Simulation summary

Formula & System & Method & Remark & Result \\
\hline
one N atom replacing one O atom in a-InGaZnO4 & at an O site originally bonded to Ga at 1.91 Å, In at 2.14 Å, In at 2.26 Å, In at 2.33 Å, Fermi level at the conduction band minimum, against ½N2 and ½O2 & HSE06 & a learned potential made the glass; not checked against measurements, and a related check on crystals missed; a single hole may be bound too weakly; one site in one model & E_f (q = 0) 4.94 eV \\
Si(100)-(2×1), with one OH and one H on each dimer, and every OH on the same side of the row & band of the symmetric C-H stretch of CH2 bonded to C and N (the lower in wavenumber of 2 such; one mode per cell) at the reacting site after the step O-H* + Hf(NEtMe)4 → O-Hf(NEtMe)3* + HNEtMe, 1.2 nm² cell & rev-vdW-DF2 & not checked against measurements; the product may have lower forms & out-of-plane IR intensity per cell 10 km/mol \\